## silicon carbide (SiC) (P3m1, no. 156), Co$_{Si}$ defect (site 4 of 5), sublattice concentration 1/20
r2SCAN+rVV10 results
net spin moment of the cell: 1 μB
largest spin moment on one atom: 1.036 μB

## SrAgBi (F$\bar{4}$3m, no. 216)
PET-MAD-S 1.6 (machine-learned potential) results
formation energy: -0.65 eV/atom

## Pt$_4$Ni$_5$PdCu$_2$ (I4mm, no. 107)
MACE-MPA-0 (machine-learned potential) results
bulk modulus: 200 GPa

## SnTeO$_5$ (C2/c, no. 15)
PBEsol results
remark: doubtful
hole mass (harmonic mean over directions): 3.010 m_e

## Rb$_2$MgI$_4$ (I4/mmm, no. 139)
PBEsol results
electron effective mass: 0.69 m_e

## ordered K$_{0.5}$Rb$_{0.5}$Co$_2$Se$_2$ (Cmmm, no. 65)
HSE12s results
theoretical band gap: 0.00 eV

## Ca$_3$NiAl$_3$Si$_2$(10$\bar{1}$0) surface (P$\bar{6}$2m, no. 189), film thickness 17.7 Å
r2SCAN results
theoretical band gap: 0.00 eV

## Bi$_3$InSe$_6$ (Cm, no. 8), Hf$_{Bi}$ defect (site 1 of 3), sublattice concentration 1/9
r2SCAN-L results
largest spin moment on one atom: 0.127 μB

## Hg$_3$SeTe$_2$(1 0 0) surface (I$\bar{4}$m2, no. 119), film thickness 4.5 Å
PBEsol results
mean distance to the nearest neighbour: 2.673 Å
distance between the film's outermost nuclei: 3.127 Å
shortest distance between two atoms: 2.579 Å

## La$_2$ZnCrO$_6$ (R$\bar{3}$, no. 148)
PBEsol results
largest spin moment on one atom: 1.685 μB

## V$_4$CoOs$_3$ (Im$\bar{3}$m, no. 229)
HSE06 results
remark: doubtful: it includes the strain energy of another functional's geometry
energy of mixing from VCo and VOs in the Pm-3m structure: -112.2 meV/atom

## ordered SrCuSi$_{1.75}$Ge$_{0.25}$ (Cm, no. 8)
HSE12s results
theoretical band gap: 0.00 eV

## Ag$_2$CuInSe$_4$ (I$\bar{4}$2m, no. 121)
r2SCAN results
lattice constant a: 7.219 Å
lattice constant c: 7.030 Å
density: 6.436 g/cm³
mean distance to the nearest neighbour: 2.502 Å
shortest distance between two atoms: 2.412 Å

## SnTiNb2S8 (C2), Bi substituting for Sn, 1 in 4
r2SCAN+D3(BJ) results
lattice constant a: 11.46 Å
lattice constant b: 7.140 Å
lattice constant c: 6.106 Å
mean distance from the doped site to its 6 nearest neighbours: 2.706 Å
change in volume per atom: 0.794 %

## Rb$_2$Cu$_2$HfTe$_4$(0 1 0) surface (C2/m, no. 12), film thickness 8.3 Å
PBEsol results
ionization potential: 3.88 eV

## Zr4AuGaN2 (P-6m2)
PET-OMAD-S (machine-learned potential) results
lowest optical phonon at the zone centre (negative if imaginary): 60.96 cm⁻¹

## Zr2CrIr2CuAl2 (P-4m2), neutral Cr-on-Cu antisite, 32-atom cell
r2SCAN+rVV10 results
density of states within about 0.4 eV of the Fermi level: 0.317 states/eV per atom
spin polarisation near the Fermi level: 54.30 %
net spin moment of the cell: 16.98 μB
largest spin moment on one atom: 3.480 μB

## NbIr7 (Fm-3m), neutral C interstitial, 32-atom cell
LDA results
density of states within about 0.4 eV of the Fermi level: 0.744 states/eV per atom

## AgTlGeF$_6$ (F$\bar{4}$3m, no. 216), neutral Ge$_{Ag}$ defect, 36 atoms per supercell
PBEsol results
remark: doubtful
net spin moment of the cell: 0.470 μB
largest spin moment on one atom: 0.049 μB

## Z-phase NbCrN
r2SCAN results
density of states within about 0.4 eV of the Fermi level: 0.367 states/eV per atom

## IrPdGe$_2$(1 0 0) surface (Pmn2$_1$, no. 31), film thickness 10.9 Å
PBEsol results
density of states within about 0.2 eV of the Fermi level: 0.366 states/eV per atom

## Sb$_2$STe$_2$ (Pm, no. 6), isolated sheet, N = 2 layers
r2SCAN+D3(BJ) results
remark: doubtful
ionization potential: 5.36 eV

## CdCN2 (I-42d), (110) surface, 3.4 Å film
LDA results
electron affinity: 3.27 eV

## Cs2PdF4 (P4/mmm), Ba substituting for Cs, 1 in 8
r2SCAN results
lattice constant c: 3.924 Å
mean distance from the doped site to its 8 nearest neighbours: 2.716 Å
change in volume per atom: -3.473 %